Calculated properties

[GGA-PBEsol] anatase-phase TiO₂ in which 1 Zn and 1 W replace Ti atoms in a cell of 16 formula units, lowest-energy arrangement found, stress-free, space group Pmm2, ideal anatase cell axes with a ≤ b, single domain at 0 K and fixed strain (remark: the same calculation in r2SCAN+rVV10 missed its lab check): Tr(ε_static)/3 = 54.7, ε_s along a = 85.0, static relative permittivity along the b axis = 52.6, static permittivity ε_c = 26.3
[LDA] tetragonal P42/nmc HfO₂ with La and W substituting 6.25% and 3.12% of the cations, respectively, zero stress, one Hf₂₉La₂WO₆₄ special quasirandom structure (SQS) (remark: the same calculation in r2SCAN+rVV10 missed its lab check; the tetragonal cell is distorted, and is tetragonal only on average): mean static k value at fixed strain = 29.7, lowest principal static dielectric constant at constant strain = 27.3, intermediate principal low-frequency dielectric constant at constant strain, ionic plus electronic = 28.4, largest eigenvalue of the static dielectric tensor at fixed strain = 33.5
[r²SCAN+rVV10] tetragonal (P42/nmc) HfO2 with Lu on 6.25% of the cation sites and compensating vacancies on 1.56% of the O sites, clamped to the polar phase's (111) plane at +2% biaxial strain, in its own lowest orientation, one quasi-random Hf30Lu2O63 cell (remark: this method missed its lab check; the tetragonal cell is distorted, and is tetragonal only on average): mean static k value at fixed strain = 27.9, static ε_zz at fixed strain, z along the film normal and the fourfold axis at about 55° to z = 24.1, lowest principal static dielectric constant at constant strain = 19.1, intermediate principal low-frequency dielectric constant at constant strain, ionic plus electronic = 28.8, largest eigenvalue of the static dielectric tensor at fixed strain = 35.8
[LDA] perovskite BaTiO3 with 2 Bi for Ba and 2 Sc for Ti in 8 formula units, one quasi-random cell, stress-free, space group Cm, pseudocubic axes a ≤ b ≤ c, single domain at 0 K and fixed strain (remark: the same calculation in r2SCAN+rVV10 missed its lab check; the cell is polar, so this may be a frozen ferroelectric's response): Tr(ε_static)/3 = 58.8, ε_s along a = 74.6, static relative permittivity along the b axis = 74.6, static permittivity ε_c = 27.2
[r²SCAN+rVV10 with PBEsol's Born charges and ε∞] P-doped anatase TiO₂ (4 P on Ti sites and 1 Ti vacancy per 12 formula units), lowest-energy configuration found, relaxed to zero stress, space group P1, parent anatase axes with a ≤ b, single domain at 0 K and constant strain (remark: this method missed its lab check; the anatase cell is partly reconstructed): Tr(ε_static)/3 = 20.7, ε_s along a = 19.7, static relative permittivity along the b axis = 26.6, static permittivity ε_c = 15.7
[r²SCAN] monoclinic P21/c phase of HfO₂ with 6.25% of its cations replaced by La, one adjacent cation plane after another along the c axis of the polar phase, and 1.56% of its O atoms removed for charge neutrality, unstrained Hf₃₀La₂O₆₃ supercell: mean static k value at fixed strain = 18.3, lowest principal static dielectric constant at constant strain = 15.4, intermediate principal low-frequency dielectric constant at constant strain, ionic plus electronic = 19.0, largest eigenvalue of the static dielectric tensor at fixed strain = 20.6
[LDA] tetragonal P42/nmc HfO₂ with Mg and Nb substituting 3.12% and 6.25% of the cations, respectively, zero stress, one Hf₂₉Nb₂MgO₆₄ special quasirandom structure (SQS) (remark: the same calculation in r2SCAN+rVV10 missed its lab check; the cell is held, and may deform if free; functionals disagree widely): mean static k value at fixed strain = 60.5, lowest principal static dielectric constant at constant strain = 18.9, intermediate principal low-frequency dielectric constant at constant strain, ionic plus electronic = 74.3, largest eigenvalue of the static dielectric tensor at fixed strain = 88.4
[GGA-PBEsol] cation-codoped polar orthorhombic Hf₀.₅Zr₀.₅O₂ containing Al (3.12% of cation sites) and P (3.12% of cation sites), zero stress, one Hf₁₅Zr₁₅AlPO₆₄ special quasirandom structure (SQS): mean static k value at fixed strain = 24.8, clamped static relative permittivity along a (long axis) = 20.1, low-frequency dielectric constant along [010], clamped cell = 27.0, static dielectric tensor component ε_33 at fixed strain, with 3 along the polar axis c = 27.3
[GGA-PBEsol] S-doped monoclinic HfO₂ (P21/c) with S on 6.25% of anion sites, unstrained Hf₃₂O₆₀S₄ supercell: mean static k value at fixed strain = 20.5, lowest principal static dielectric constant at constant strain = 17.3, intermediate principal low-frequency dielectric constant at constant strain, ionic plus electronic = 21.1, largest eigenvalue of the static dielectric tensor at fixed strain = 23.2
[HSE] tetragonal P42/nmc Hf₀.₅Zr₀.₅O₂ co-doped with Y on 12.5% of cation sites and F on 6.25% of anion sites, zero stress, one Hf₁₄Zr₁₄Y₄O₆₀F₄ special quasirandom structure (SQS) (remark: the same calculation in r2SCAN+rVV10 missed its lab check; the tetragonal cell is distorted, and is tetragonal only on average; the cell is held, and may deform if free; linear only in small fields; functionals disagree widely): mean static k value at fixed strain = 27.3, lowest principal static dielectric constant at constant strain = 19.7, intermediate principal low-frequency dielectric constant at constant strain, ionic plus electronic = 28.9, largest eigenvalue of the static dielectric tensor at fixed strain = 33.5
[r²SCAN] polar orthorhombic ZrO₂ (space group 29) with cation-site Y at 12.5% and compensating O vacancies on 3.12% of the O sublattice, (001) thin film under 0% biaxial strain, one quasirandom Zr₂₈Y₄O₆₂ supercell (remark: not checked against measurements; a more distorted form of the stress-free polar phase is lower): mean static k value at fixed strain = 26.0, static dielectric constant normal to the film at fixed strain = 30.8, average high-frequency dielectric constant ε_∞ = 4.83, clamped static relative permittivity along a (long axis) = 21.1, low-frequency dielectric constant along [010], clamped cell = 26.1, static dielectric tensor component ε_33 at fixed strain, with 3 along the polar axis c = 30.8
[HSE] cation-codoped polar orthorhombic HfO₂ containing Sr (6.25% of cation sites) and Nb (12.5% of cation sites), zero stress, one Hf₂₆Nb₄Sr₂O₆₄ special quasirandom structure (SQS): mean static k value at fixed strain = 26.1, clamped static relative permittivity along a (long axis) = 21.1, low-frequency dielectric constant along [010], clamped cell = 30.0, static dielectric tensor component ε_33 at fixed strain, with 3 along the polar axis c = 27.2
[LDA] tetragonal (P42/nmc) HfO2 with Y on 12.5% of the cation sites and W on 6.25% of the cation sites, stress-free, one quasi-random Hf26Y4W2O64 cell (remark: the same calculation in r2SCAN+rVV10 missed its lab check; the tetragonal cell is distorted, and is tetragonal only on average): mean static k value at fixed strain = 28.2, lowest principal static dielectric constant at constant strain = 23.9, intermediate principal low-frequency dielectric constant at constant strain, ionic plus electronic = 29.6, largest eigenvalue of the static dielectric tensor at fixed strain = 31.1
[HSE] monoclinic ZrO₂, space group P21/c, doped with europium (6.25% of cation sites) and containing 1.56% compensating oxygen vacancies, zero stress, one Zr₃₀Eu₂O₆₃ special quasirandom structure (SQS): mean static k value at fixed strain = 19.2, lowest principal static dielectric constant at constant strain = 16.6, intermediate principal low-frequency dielectric constant at constant strain, ionic plus electronic = 19.7, largest eigenvalue of the static dielectric tensor at fixed strain = 21.4
[LDA] defective SrHfO₃ in the perovskite structure with 1 O vacancy and 2 Hf-site In per 8 f.u., minimum-energy configuration among those sampled, fully optimized, Pm symmetry, a ≤ b ≤ c in pseudocubic notation, monodomain, clamped-cell response at 0 K (remark: the same calculation in r2SCAN+rVV10 missed its lab check): Tr(ε_static)/3 = 23.5, ε_s along a = 25.8, static relative permittivity along the b axis = 22.3, static permittivity ε_c = 22.5
[r²SCAN+rVV10] tetragonal (P42/nmc) HfO2 with Al on 3.12% of the cation sites, Y on 3.12% of the cation sites and compensating vacancies on 1.56% of the O sites, stress-free, one quasi-random Hf30AlYO63 cell (remark: this method missed its lab check; the tetragonal cell is distorted, and is tetragonal only on average): mean static k value at fixed strain = 31.2, lowest principal static dielectric constant at constant strain = 18.6, intermediate principal low-frequency dielectric constant at constant strain, ionic plus electronic = 36.0, largest eigenvalue of the static dielectric tensor at fixed strain = 39.1